First-principles data

r²SCAN predicts that a Si dangling bond (Si_3≡Si•) with added F near the SiO2/Si(001) interface (distance from interface 2 into the Si: 0.8 Å) (remark: one site in one model; shallow levels aren't counted; a lower structure may be missing) has a thermodynamically stable charge state across the entire band gap of Si of 0.00 e.